Q: What does r²SCAN on HSE06 geometries give for a B–C defect pair ($\mathrm{B_{Si}}$–$\mathrm{C_{Si}}$) in zinc-blende SiC (3C polytype, charge 0, spin 1/2, about Cs symmetry, nucleus: Si with 4 C at 1.87 to 1.91 Å, 1.91 Å from the atom with the most spin, mean of 2 alike) (remark: the isotropic part lacks core polarization)?
A: The A$_{iso}$(²⁹Si) is 30.5 MHz and the axial component b of the ²⁹Si hyperfine tensor (A∥ = a + 2b) is 0.77 MHz.

Task: estimate the PBEsol on HSE06 geometries result for a S–Sn defect pair ($\mathrm{S_{Si}}$–$\mathrm{Sn_{Si}}$) in Si-I (charge +1, spin 1/2, about C3v symmetry, nucleus: Si with 4 Si at 2.36 Å, 5.85 Å from the atom with the most spin, mean of 3 alike) (remark: probably depends on the cell's size; the isotropic part lacks core polarization).
Answer: A$_{iso}$(²⁹Si) -14.8 MHz and axial component b of the ²⁹Si hyperfine tensor (A∥ = a + 2b) -0.34 MHz

Q: What does PBEsol on HSE06 geometries give for a vanadium-for-Si substitution in beta-Si$_{3}$N$_{4}$ (charge 0, spin 1/2, about Cs symmetry, nucleus: Si with 4 N at 1.71 to 1.74 Å, 2.96 Å from the atom with the most spin, mean of 2 alike) (remark: the isotropic part lacks core polarization)?
A: The A$_{iso}$(²⁹Si) is -30.9 MHz and the axial component b of the ²⁹Si hyperfine tensor (A∥ = a + 2b) is -1.95 MHz.

Task: estimate the r²SCAN on HSE06 geometries result for a S–Zr defect pair ($\mathrm{S_{O}}$–$\mathrm{Zr_{Si}}$) in alpha-quartz SiO$_{2}$ (charge +3, spin 1/2, about C1 symmetry, nucleus: Si with 3 O at 1.59 Å and 1 S at 2.34 Å, 2.34 Å from the atom with the most spin) (remark: the isotropic part lacks core polarization).
Answer: A$_{iso}$(²⁹Si) 23.7 MHz and axial component b of the ²⁹Si hyperfine tensor (A∥ = a + 2b) 0.93 MHz